DFT results

At the SevenNet-0 (machine-learned potential) level, Lu2SSe2 in Immm (under uniaxial strain of -2% in the [001] direction) shows a strain energy E_s of 1.824 meV per atom and a uniaxial stress (+ tensile, − compressive) of -1.078 GPa.